According to r2SCAN, Hg2CdZnS4 (Cm) has a net spin moment of 0.00 μB/atom.

At the r2SCAN level, Ti2Si (P6222) shows a modulus of elasticity in shear of 107 GPa and an elastic modulus (E) of 258 GPa.

According to r2SCAN, Li6Cu7 (R-3m, no. 166) has a volume of 13.7 Å³/atom.

According to r2SCAN, the (331) surface of Heusler Pd2TiAl (Fm-3m) has a work function Φ of 4.00 eV.

According to r2SCAN+rVV10, Ba3Ca2Bi3 (P63/mcm, no. 193) has a heat of formation of -1.06 eV per atom.

According to r2SCAN, a (20-21) slab of Al3BC (P63/mmc, no. 194) (remark: may be polar) has a specific surface energy of 1.98 J m⁻².

According to r2SCAN, AlSi2B2O5N2(OH) (C2, no. 5) has a heat of formation of -2.39 eV per atom.

According to r2SCAN+U, CoGe4O10 (P42/mnm, no. 136) has a modulus of elasticity in shear of 140 GPa and an elastic modulus (E) of 354 GPa.

According to r2SCAN+rVV10, a (10-14) slab of ordered Ba0.5Sr0.5O (R-3m, no. 166) has an IP of 3.54 eV.

According to r2SCAN, half-Heusler ZrPtSn has a heat of formation of -1.15 eV per atom.

At the r2SCAN level, ThIrIn (P-62m, no. 189) shows a heat of formation of -0.87 eV per atom.

At the r2SCAN+U level, Ni(HCO3)2 (Pbca, no. 61) shows a density of 2.81 g/cm^3 and an E_compound − E_competing phases of 45 meV per atom.

At the r2SCAN level, a (100) slab of orthorhombic perovskite BaCeO3 (Pnma, no. 62) shows a specific surface energy of 0.91 J m⁻².

At the learned potential, on a structure that it relaxed and DFT didn't level, the (111) surface of Os2Ga5Si (Pnnm) (slab: large) shows an E_ads(H) from an ML potential on its own relaxed geometry without DFT relaxation of -0.77 eV, an E_ads(S) from an ML potential on its own relaxed geometry without DFT relaxation of -1.46 eV and a ΔE_H* − ΔE_S* (ML potential, geometry relaxed by the same potential and not by DFT) of 0.69 eV.

At the PBEsol level, a (010) slab of Ni10In6PbGe10 (Amm2, no. 38) (no spin) shows a specific surface energy of 0.41 J m⁻².

According to r2SCAN, a (211) slab of MnNi12Ga2Sb (I4/mmm, no. 139) has a specific surface energy of 2.01 J m⁻².